According to r2SCAN+rVV10, orthorhombic Pb2NiN2 (Fmmm, no. 69) has a net magnetic moment of 0.0 μB per atom. At the rVV10 level, CdI2-type VI2 (P-3m1) (+3% uniaxial strain along [1-100], other dimensions held) shows a net magnetic moment of 1.0 μB per atom. According to AM05, orthorhombic TaWCo4 (Cmmm, no. 65) (constrained to the TaWMo4 lattice) has a net magnetic moment of 0.3 μB per atom. At the r2SCAN+SOC level, hexagonal Mn2Ge (P6_3/mmc, no. 194) (+1% (0001) biaxial strain) shows a net magnetic moment of 2.2 μB per atom. At the DFT (LDA) level, cubic ScCo2Pb (Fm-3m, no. 225) shows a net magnetic moment of 0.3 μB per atom. At the DFT-r2SCAN level, orthorhombic MnFe2Al3 (Cmmm, no. 65) shows a net magnetic moment of 1.1 μB per atom. At the LAK level, orthorhombic Hf2SnVO8 (Cmm2, no. 35) shows a net magnetic moment of 0.1 μB per atom. At the DFT (LDA) level, cubic Ni2Al (Fd-3m, no. 227) (constrained to the Ni2In lattice) shows a net magnetic moment of 0.0 μB per atom. At the N12 level, PbMnF6 (R-3m) shows a net magnetic moment of 0.4 μB per atom. According to v2-sregTM, orthorhombic VNi2 (Cmcm, no. 63) has a net magnetic moment of 0.2 μB per atom. At the LAK level, rhombohedral BaVO2 (R-3m, no. 166) (remark: not the ground state) shows a net magnetic moment of 0.7 μB per atom. At the DFT-PBEsol level, tetragonal Fe2CoZn (P4mm, no. 99) shows a net magnetic moment of 1.5 μB per atom.